First-principles data

PBEsol ΔSCF on r²SCAN+rVV10 geometries run on bare tetragonal W2N(001), of the β-Mo2N type, surface W atom (bonded to 3 N; 0.3 Å below the surface's top heavy atom; one of 8 alike) (remark: its lab check passed, but had no case like this; the surface is metastable, as it has a lower form) finished: XPS chemical shift of W 4f7/2 from the substrate component = -0.05 eV
DFT (PBEsol) run on tetragonal polymorph of ZrO2 (P42/nmc) with titanium replacing 3.12% of the host cations, fully relaxed Zr31TiO64 supercell, one special quasi-random structure (remark: not checked against measurements) finished: calculated energy band gap (counting any defect levels) = 3.51 eV
HSE06 hybrid DFT run on O-site N in amorphous Ga-Zn mixed oxide ([Ga]:[Zn] = 1:1), original O-site coordination: 1 Ga + 3 Zn at 1.89, 1.94, 1.97 and 2.05 Å, respectively (remark: a learned potential made the glass; not checked against measurements, and a related check on crystals missed; the RPA puts such levels lower in energy; one site in one model) finished: E_c − ε(+/−) = 1.52 eV
ωB97M-V//ωB97X-D3(BJ) run on the gas-phase dissociative electron attachment e⁻ + NbO2Cl → NbOCl⁻ + O (remark: not checked against measurements) finished: thermodynamic threshold energy at 0 K = 4.97 eV
HSE06 on r²SCAN+rVV10 geometries run on Al substituting for Hf at the 180° domain wall on (100) in ferroelectric orthorhombic (Pca2_1) HfO2, with the tetragonal pattern reversed and the polar layers in register, charge -1, defect at (0, 0, 0) of the non-polar parent's cell, one defect per 51 Å² of wall, wall moving with oxygen crossing the cation plane (remark: not checked against measurements) finished: E_b of the pristine domain wall (same wall area) = 0.097 eV
r²SCAN on r²SCAN+rVV10 geometries run on HfSiO4 with an amorphous structure, one He atom, lowest-energy solute site in one amorphous cell, centred 3.36 Å from the nearest atom of the solute-free host, minimum solute–host separation r(He–O) = 3.36 Å (remark: not checked against measurements; a learned potential made the glass) finished: gas insertion energy E_ins (w.r.t. the free gas, negative for binding) = -0.01 eV
PBEsol on HSE06 geometries run on β-Si3N4, zinc substitutional on silicon (Zn_Si), charge 0, spin 1, about Cs symmetry, nucleus: Si with 4 N at 1.72 to 1.75 Å, 1.75 Å from the atom with the most spin, mean of 2 alike (remark: the isotropic part lacks core polarization) finished: ²⁹Si isotropic hyperfine coupling constant = 10.5 MHz, anisotropic ²⁹Si hyperfine constant b (A∥ = a + 2b) = 0.15 MHz
r²SCAN+rVV10 run on P42/nmc-phase HfO2 (tetragonal), epitaxially strained to the (101) plane of the polar phase at +2% biaxial strain, in its own lowest-energy orientation (remark: this method missed its lab check; the tetragonal cell is distorted, and is tetragonal only on average) finished: energy relative to the polar orthorhombic Pca2_1 film = 57.4 meV per formula unit
r²SCAN+rVV10 run on Sc-doped tetragonal (P42/nmc) ZrO2 with Sc on 12.5% of cation sites and compensating vacancies on 3.12% of O sites, fully relaxed Zr28Sc4O62 supercell, one special quasi-random structure finished: average effective coordination number of Sc = 6.3, mean bond length around Sc = 2.152 Å, average effective coordination number of Zr = 6.9, mean bond length around Zr = 2.159 Å, average effective coordination number of O = 3.5, mean bond length around O = 2.159 Å
LAK on r²SCAN geometries run on glassy InGaZnO4, Ga atom (bonded to 4 O; 3.51 Å from the defect) at an O vacancy holding one H (charge -1; as H on metal; the missing O was bonded to 2 In, 1 Ga and 1 Zn; nearest metals In at 1.6 Å, In at 2.0 Å, Zn at 2.2 Å, Ga at 3.3 Å and Ga at 3.4 Å) (remark: such values missed their lab check; a learned potential made the glass; metals trap two of the electrons, and in HSE06 such forms are almost never as stable as charge +1) finished: ⁷¹Ga C_Q = -10.9 MHz
HSE06 hybrid DFT run on O vacancy with added H near the amorphous HfO2/amorphous InGaZnO4 interface, at a depth of 2.4 Å in amorphous InGaZnO4 from interface 1 (remark: one site in one model; includes a wider rearrangement of the stack; a lower structure may be missing; the passivant doesn't stay bonded at the defect; its depth differs with its charge; not checked against measurements) finished: energy change on passivation, atoms exchanged with H2 molecules, Fermi level at midgap of amorphous InGaZnO4 (negative if exothermic) = -2.22 eV
r²SCAN + defect scattering theory run on Ni2 Si1 (Pnma, No. 62), tungsten substitutional on nickel (W_Ni), Wyckoff 4c site of Ni, shortest interatomic distance 2.32 Å (to Si) (remark: not checked against measurements) finished: isotropic average of the dilute-limit defect resistivity per at.% = 34.0 μΩ cm per at.%, specific residual resistivity along the a axis (dilute limit) = 35.3 μΩ cm per at.%, b-axis residual resistivity per atomic percent in the dilute limit = 31.1 μΩ cm per at.%, Δρ_0,c per at.% in the dilute limit = 35.5 μΩ cm per at.%
r2SCAN meta-GGA run on TiN(001)/monoclinic HfO2(010)/TiN(001) capacitor, added O atom (bonded to 2 Hf at 2.02 to 2.10 Å and 1 Ti at 2.07 Å; 2.1 Å into the monoclinic HfO2(010) from the electrode's outer plane) at interstitial O (2.1 Å into the monoclinic HfO2(010) from the electrode's outer plane) in a stack (remark: one small model of the interface; the stack has a lower, rebuilt form; includes a wider rearrangement of the stack; atoms move off their sites) finished: q_Bader(O) in the ground state = -1.33 e, number of extra electrons on the core-ionised atom in bands within approximately 1 eV of the Fermi level = -0.01
DFT-LDA run on TiO2 anatase, +1% biaxially strained (112) film, C2/c structure, axes as in the parent anatase cell, a ≤ b, single-domain fixed-strain response at 0 K (remark: the same calculation in r2SCAN+rVV10 missed its lab check) finished: effective dielectric constant perpendicular to the film plane over a ±1 MV/cm field range = 44.9, field-induced polarization perpendicular to the film at 1 MV/cm = 3.89 μC cm⁻², out-of-plane energy storage density at 1 MV/cm = 1.94 J/cm³
rev-vdW-DF2//r²SCAN+rVV10 run on fluorinated β-Ga2O3(010), with 11.6 F per nm², ligand transfer F* + HI → I* + HF, which hands I to a top Ga atom (originally bonded to 3 F and 2 O), 1.37 nm² cell (remark: not checked against measurements; the ligand ends on another atom; the surface is metastable, as it has a lower form) finished: energy change of reaction, separated reactants to products after desorption = -0.58 eV, energy change on desorption of the gaseous product = 0.62 eV
LAK on r²SCAN geometries run on amorphous InGaO_x (In/Ga = 3/1), O atom (bonded to 3 In; to 4 In without the defect; 3.77 Å from the defect) at interstitial H (charge -1; as a hydroxyl; nearest metals In at 2.6 Å, In at 2.6 Å, In at 2.6 Å, In at 2.8 Å and In at 3.1 Å) (remark: such values missed their lab check; a learned potential made the glass; it may ionize in a larger cell; metals trap two of the electrons, and in HSE06 such forms are almost never as stable as charge +1; includes a lasting rearrangement of the glass) finished: C_Q(¹⁷O) = 4.77 MHz
PBE0-D3(BJ)//ωB97X-D3(BJ) run on gas-phase ligand exchange Pt(MeCp)(CH3)3 + AlH3 → PtH(MeCp)(CH3)2 + AlH2(CH3) (remark: not checked against measurements) finished: TS enthalpy at 298 K relative to separated reactants (singlet pathway, step 2 of 2) = -34.5 kJ/mol
RPBE ΔSCF on r²SCAN+rVV10 geometries run on clean Rh(111) surface, surface Rh atom (bonded to 9 Rh, and to O of the adsorbate; 0.1 Å above the adsorbate-free surface's top heavy atom; one of 2 alike) beside intact adsorbed acetone, areal coverage of 1.01 per square nanometer finished: Fermi-referenced Rh 3d5/2 XPS binding energy calibrated to a single measured peak = 306.96 eV, XPS chemical shift of Rh 3d5/2 from the substrate component = -0.26 eV
rev-vdW-DF2//r²SCAN+rVV10 run on clean Si(001)-2x1, rebonded SB-stepped, reaction Si2H6(g) → Si2H5* + H* (dissociative adsorption) at the two atoms of the upper terrace's last dimer (bare Si and bare Si), 4.73 nm² simulation cell (remark: not checked against measurements; the steps were kept buckled, though a level form with spins is lower in some methods) finished: E_ads before reaction (negative = bound) = -0.60 eV, E(product) − E(separated reactants) = -2.15 eV
HSE06 on r²SCAN geometries run on amorphous indium gallium zinc oxide with an atomic ratio of In:Ga:Zn = 2:1:2, Ga atom (bonded to 4 O; 2.59 Å from the defect) at interstitial H (charge -1; as a hydroxyl; nearest metals Zn at 2.5 Å, In at 2.6 Å, Ga at 2.6 Å, Zn at 2.6 Å and Zn at 2.7 Å) (remark: such values missed their lab check; a learned potential made the glass; it may ionize in a larger cell; metals trap two of the electrons, and in HSE06 such forms are almost never as stable as charge +1; the sign means little, as η is near 1) finished: ⁷¹Ga C_Q = -15.1 MHz
r2SCAN meta-GGA run on alpha-Al2O3, carbon–silicon defect pair (C_Al–Si_Al), in the q = +2 charge state finished: O Bader charge (mean of 3 atoms, 4.2 Å from defect centre) = -1.67 e
ωB97M-V//ωB97X-D3(BJ) run on the gas-phase dissociation TeMe(vinyl)⁻ (in loosely held pieces) → Te(vinyl) + CH3⁻ (remark: not checked against measurements; the ion is at best metastable) finished: energy of dissociation at 0 K = 1.94 eV
HSE06 hybrid DFT run on wurtzite-type GaN with strontium substituted on 25% and germanium on 25% of the cation sites, zero stress, single Ga24Sr12Ge12N48 SQS, monodomain state (remark: not checked against measurements) finished: elastic modulus C11 = 194 GPa, elastic modulus C12 = 95 GPa, elastic modulus C13 = 82 GPa, elastic modulus C33 = 231 GPa, elastic modulus C44 = 59 GPa
optB88-vdW//rev-vdW-DF2 run on loss of the CH3CH(CH2)CH3 ligand from Al(CH3CH(CH2)CH3)F2* to form AlF2* and CH3CH(CH2)CH3* on the Al-terminated (100) surface of RuAl (remark: the same calculation in rev-vdW-DF2 missed its lab check) finished: activation energy (E_a) relative to the adsorbed reactant state = 1.09 eV, saddle-point energy with respect to the gaseous reactant = -1.60 eV